DFT results

Task: estimate the PET-MAD-S 1.6 (machine-learned potential) result for Al3PAs2 [No. 119].
Answer: shear modulus (Hill average) 42.23 GPa, Young's modulus (Hill average) 105.7 GPa, elastic constant C11 135.9 GPa, elastic constant C12 24.91 GPa, elastic constant C13 52.02 GPa and elastic constant C33 108.6 GPa